DFT results

(100) TiMn2O4 surface (P4322, tetragonal), terminated by a half-occupied layer of O, with 2 Mn beneath, from the bulk band edges
functional: r²SCAN+U
valence band maximum below the vacuum level: 4.2 eV

(10-11) 33R-SiC surface, SiC-terminated, with SiC and SiC beneath, from the bulk band edges
functional: DFT (r2SCAN)
valence band maximum below the vacuum level: 6.0 eV
lab value: SiC (cubic, F-43m): ionisation energy 7 eV (photoemission threshold)

(010) Al2Se3 surface (Cc, monoclinic), Al-terminated, with AlSe3 beneath, from the bulk band edges
functional: DFT (r2SCAN)
valence band maximum below the vacuum level: 5.9 eV

(010) HfCa2S4 surface (Cmmm, orthorhombic), S-terminated, with 2 Ca beneath, from the bulk band edges
functional: DFT (r2SCAN)
valence band maximum below the vacuum level: 5.4 eV